First-principles data

LDA gives Hf4NO (No. 14) a density of states N(E) averaged over approximately EF ± 0.4 eV of 0.484 states/eV per atom. HSE06 gives vanadium on the Ti site in NiScTi (No. 189) (1-in-9 replacement) (remark: doubtful: the cells may be in different spin or electronic states, so their differences needn't come from the stated change) a density of states N(E) averaged over approximately EF ± 0.4 eV of 0.439 states/eV per atom. PBEsol gives Cl on the P site (Cl_P) in PPdSr (No. 109) (1-in-10 replacement) a density of states N(E) averaged over approximately EF ± 0.4 eV of 0.411 states/eV per atom. PBEsol predicts that Bi on the Nb site (Bi_Nb) (site 1 of 2) in HfN4Nb2Zr (No. 156) (1-in-8 replacement) has a density of states N(E) averaged over approximately EF ± 0.4 eV of 0.288 states/eV per atom. r2SCAN gives Si on the Pt site (Si_Pt) in AlPt3 (No. 221) (16.7% Si substitution) a density of states N(E) averaged over approximately EF ± 0.4 eV of 0.392 states/eV per atom. HSE06 gives Ir3Nb4Rh (No. 47) a density of states N(E) averaged over approximately EF ± 0.4 eV of 0.659 states/eV per atom. PBEsol gives Ag on the Nb site (Ag_Nb) in CuAu-type IrNb (1-in-16 replacement) a density of states N(E) averaged over approximately EF ± 0.4 eV of 0.815 states/eV per atom. HSEsol predicts that AgCu19 (No. 2) has a density of states N(E) averaged over approximately EF ± 0.4 eV of 0.222 states/eV per atom. r²SCAN+D3(BJ) gives 6R-tantalum(IV) selenide (No. 160) a density of states N(E) averaged over approximately EF ± 0.4 eV of 0.534 states/eV per atom. HSEsol predicts that Ti2WMoC3 (P1) has a density of states N(E) averaged over approximately EF ± 0.4 eV of 0.283 states/eV per atom. PBEsol gives a neutral Al interstitial in Sc9HfAl2 (P4/mmm) (24-atom cell) a density of states N(E) averaged over approximately EF ± 0.4 eV of 1.208 states/eV per atom. PBEsol gives a neutral Si-on-Ge antisite in CaIr2SiGe (I4mm) (25-atom cell) a density of states N(E) averaged over approximately EF ± 0.4 eV of 0.304 states/eV per atom. PBEsol predicts that a neutral Zn vacancy (7-fold site) in Sr4MgZn3 (Pmm2) (32-atom cell) has a density of states N(E) averaged over approximately EF ± 0.4 eV of 0.922 states/eV per atom. r²SCAN+SOC predicts that Au on the Pt site (Au_Pt) in PtTe5 (No. 65) (1-in-6 replacement) has a density of states N(E) averaged over approximately EF ± 0.4 eV of 0.313 states/eV per atom. PBEsol predicts that F5PdPt (No. 15) (remark: doubtful: a missing or small moment may come from starting with too little spin, or none) has a density of states N(E) averaged over approximately EF ± 0.4 eV of 0.461 states/eV per atom. EV93 predicts that a neutral Al-on-Cu antisite in Pt2CuAl6 (Immm) (36-atom cell) (remark: doubtful) has a density of states N(E) averaged over approximately EF ± 0.4 eV of 0.382 states/eV per atom.